DFT results

formula & method & remark & 0 K dissociation energy [eV] \\
\hline
gas-phase dissociation InMe2(NMe2)⁺ → InMe2 + NMe2⁺ (rearranged) & ωB97M-V//ωB97X-D3(BJ) & not checked against measurements & 1.50 \\